H loss from cyclo[CH2CH2CH2CH2CH2CH2CHCH]* to the surface, giving cyclo[CH2CH2CH2CHCH2CH2CHCH]* + H*, on Ru(0001)
functional: harmonic transition-state theory on RPBE//rev-vdW-DF2
decadic logarithm of the forward rate coefficient in s⁻¹ at 200 °C: -1.0
decadic logarithm of the forward rate coefficient in s⁻¹ at 300 °C: 1.3
decadic logarithm of the forward rate coefficient in s⁻¹ at 400 °C: 3.0
log10 kb (s⁻¹ per site, unit coverages) at 300 °C: 6.1
log10 of the fraction of gas-phase collisions with the surface that lead to reaction at 300 °C: -14.0

dissociation of adsorbed CH3CH2C(O)CCHCHCH into adsorbed CH3CH2C(O)CCHCHC and H on Co(0001)
functional: harmonic transition-state theory on rev-vdW-DF2
remark: this method missed its lab check on barriers
decadic logarithm of the forward rate coefficient in s⁻¹ at 200 °C: 9.4
decadic logarithm of the forward rate coefficient in s⁻¹ at 300 °C: 10.2
decadic logarithm of the forward rate coefficient in s⁻¹ at 400 °C: 10.7
log10 kb (s⁻¹ per site, unit coverages) at 300 °C: 8.7

CNH* dissociation into NH* and C* on Mo(110)
functional: harmonic transition-state theory on r²SCAN+rVV10//rev-vdW-DF2
remark: the same calculation in rev-vdW-DF2 missed its lab check on barriers
decadic logarithm of the forward rate coefficient in s⁻¹ at 200 °C: 2.9
decadic logarithm of the forward rate coefficient in s⁻¹ at 300 °C: 4.7
decadic logarithm of the forward rate coefficient in s⁻¹ at 400 °C: 6.0
log10 kb (s⁻¹ per site, unit coverages) at 300 °C: -5.7

reaction AlH(CH3)2Cl* + Cu* → AlH(CH3)Cl* + Cu(CH3)* on Al-terminated θ-CuAl2(001)
functional: harmonic transition-state theory on optB88-vdW//rev-vdW-DF2
remark: the same calculation in rev-vdW-DF2 missed its lab check on barriers; an adsorbate has partly split; the surface itself rearranges; further bonds break past the saddle
log10 k_fwd (s⁻¹ per site, unit coverages) at 200 °C: 1.8
log10 k_fwd (s⁻¹ per site, unit coverages) at 300 °C: 3.5
log10 k_fwd (s⁻¹ per site, unit coverages) at 400 °C: 4.7

dissociation of adsorbed NO into adsorbed N and O on Rh(211)
functional: harmonic transition-state theory on rev-vdW-DF2
remark: this method missed its lab check on barriers
decadic logarithm of the forward rate coefficient in s⁻¹ at 200 °C: 6.4
decadic logarithm of the forward rate coefficient in s⁻¹ at 300 °C: 7.4
decadic logarithm of the forward rate coefficient in s⁻¹ at 400 °C: 8.1
log10 kb (s⁻¹ per site, unit coverages) at 300 °C: -1.2

decomposition SiOH* ⟶ OH* + Si* over Si-terminated Mo5Si3(110)
functional: harmonic transition-state theory on r²SCAN+rVV10//rev-vdW-DF2
remark: the same calculation in rev-vdW-DF2 missed its lab check on barriers
decadic logarithm of the forward rate coefficient in s⁻¹ at 200 °C: 0.0
decadic logarithm of the forward rate coefficient in s⁻¹ at 300 °C: 2.2
decadic logarithm of the forward rate coefficient in s⁻¹ at 400 °C: 3.8
log10 kb (s⁻¹ per site, unit coverages) at 300 °C: 6.3

SiI2N(C(CH3)(NCH(CH3)2))(CH(CH3)2)* → iPr-amd* + SiI2* on the Si-terminated NiSi2(111) surface, iPr-amd: N,N'-diisopropylacetamidinate
functional: harmonic transition-state theory on r²SCAN+rVV10//rev-vdW-DF2
remark: the same calculation in rev-vdW-DF2 missed its lab check on barriers; a reactant or product has no intact minimum; further bonds break past the saddle
decadic logarithm of the forward rate coefficient in s⁻¹ at 200 °C: 4.4
decadic logarithm of the forward rate coefficient in s⁻¹ at 300 °C: 6.0
decadic logarithm of the forward rate coefficient in s⁻¹ at 400 °C: 7.1

surface decomposition of (CH3)3CNH* to (CH3)3CN* + H* on the Si termination of tetragonal-phase MoSi2(112)
functional: harmonic transition-state theory on rev-vdW-DF2
remark: this method missed its lab check on barriers
decadic logarithm of the forward rate coefficient in s⁻¹ at 200 °C: -1.0
decadic logarithm of the forward rate coefficient in s⁻¹ at 300 °C: 1.3
decadic logarithm of the forward rate coefficient in s⁻¹ at 400 °C: 3.0
log10 kb (s⁻¹ per site, unit coverages) at 300 °C: -0.7

the reaction Al(N(CH3)2)Cl* → Al(N(CH3)2)* + Cl* on Al-terminated Al3Ti(110)
functional: harmonic transition-state theory on r²SCAN+rVV10//rev-vdW-DF2
remark: the same calculation in rev-vdW-DF2 missed its lab check on barriers
decadic logarithm of the forward rate coefficient in s⁻¹ at 200 °C: 2.4
decadic logarithm of the forward rate coefficient in s⁻¹ at 300 °C: 4.2
decadic logarithm of the forward rate coefficient in s⁻¹ at 400 °C: 5.4
log10 kb (s⁻¹ per site, unit coverages) at 300 °C: 12.6

the reaction Hf(N(CH3)2)2* → Hf(CH3NCH2)(N(CH3)2)* + H* on Hf/N-terminated HfN(100)
functional: harmonic transition-state theory on r²SCAN+rVV10//rev-vdW-DF2
remark: the same calculation in rev-vdW-DF2 missed its lab check on barriers; the program warned about an electronic state; the barrier may be too low, as DFT didn't follow the whole path
decadic logarithm of the forward rate coefficient in s⁻¹ at 200 °C: 8.0
decadic logarithm of the forward rate coefficient in s⁻¹ at 300 °C: 8.9
decadic logarithm of the forward rate coefficient in s⁻¹ at 400 °C: 9.5
log10 kb (s⁻¹ per site, unit coverages) at 300 °C: 5.5

adsorbed Ta(CH3O)2 + adsorbed H → adsorbed Ta(CH3O) + adsorbed CH3OH on Si-terminated TaSi2(10-12)
functional: harmonic transition-state theory on RPBE//rev-vdW-DF2
remark: a lower path, on which other bonds change too, may exist
log10 k_fwd (s⁻¹ per site, unit coverages) at 200 °C: -3.7
log10 k_fwd (s⁻¹ per site, unit coverages) at 300 °C: -0.7
log10 k_fwd (s⁻¹ per site, unit coverages) at 400 °C: 1.4
log10 kb (s⁻¹ per site, unit coverages) at 300 °C: 6.3

c-C5(ads) → CCCCC(ads) on Ir(111), ring-C5: a ring of bare carbon atoms
functional: harmonic transition-state theory on r²SCAN+rVV10//rev-vdW-DF2
remark: the same calculation in rev-vdW-DF2 missed its lab check on barriers
decadic logarithm of the forward rate coefficient in s⁻¹ at 200 °C: 11.3
decadic logarithm of the forward rate coefficient in s⁻¹ at 300 °C: 11.7
decadic logarithm of the forward rate coefficient in s⁻¹ at 400 °C: 11.9
log10 of the reverse rate coefficient in s⁻¹ at 300 °C: -1.9

surface decomposition of CH3CCH* to CH2CCH* + H* on the Si termination of CoSi2(111)
functional: harmonic transition-state theory on r²SCAN+rVV10//rev-vdW-DF2
remark: the same calculation in rev-vdW-DF2 missed its lab check on barriers
decadic logarithm of the forward rate coefficient in s⁻¹ at 200 °C: -1.9
decadic logarithm of the forward rate coefficient in s⁻¹ at 300 °C: 0.7
decadic logarithm of the forward rate coefficient in s⁻¹ at 400 °C: 2.5
log10 kb (s⁻¹ per site, unit coverages) at 300 °C: 5.5
log10 of the fraction of gas-phase collisions with the surface that lead to reaction at 300 °C: 0.0

the reaction Ru(EtCp)2* → Ru(EtCp)* + (EtCp)* on Ru/Si-terminated CsCl-type RuSi(110)
functional: harmonic transition-state theory on r²SCAN+rVV10//rev-vdW-DF2
remark: the same calculation in rev-vdW-DF2 missed its lab check on barriers; the saddle is mainly another motion than the bond's breaking
decadic logarithm of the forward rate coefficient in s⁻¹ at 200 °C: -8.3
decadic logarithm of the forward rate coefficient in s⁻¹ at 300 °C: -4.5
decadic logarithm of the forward rate coefficient in s⁻¹ at 400 °C: -1.9
log10 kb (s⁻¹ per site, unit coverages) at 300 °C: -12.3
log10 of the fraction of gas-phase collisions with the surface that lead to reaction at 300 °C: -13.0

conversion of adsorbed Al(CH3)3Cl and adsorbed ScCl2 into adsorbed Al(CH3)2Cl and adsorbed Sc(CH3)Cl2 on Al/Sc-terminated Al3Sc(111)
functional: harmonic transition-state theory on optB88-vdW//rev-vdW-DF2
remark: the same calculation in rev-vdW-DF2 missed its lab check on barriers; an adsorbate has partly split; the saddle is only one stage's, and another may be higher; DFT didn't follow the whole path
log10 k_fwd (s⁻¹ per site, unit coverages) at 200 °C: 11.2
log10 k_fwd (s⁻¹ per site, unit coverages) at 300 °C: 11.4
log10 k_fwd (s⁻¹ per site, unit coverages) at 400 °C: 11.5

reaction MoCp2* → Mo(cyclo[CCHCHCHCH])(Cp)* + H* on Si-terminated Mo3Si(110)
functional: harmonic transition-state theory on optB88-vdW//rev-vdW-DF2
remark: the same calculation in rev-vdW-DF2 missed its lab check on barriers
decadic logarithm of the forward rate coefficient in s⁻¹ at 200 °C: 10.5
decadic logarithm of the forward rate coefficient in s⁻¹ at 300 °C: 11.1
decadic logarithm of the forward rate coefficient in s⁻¹ at 400 °C: 11.5
log10 kb (s⁻¹ per site, unit coverages) at 300 °C: 3.6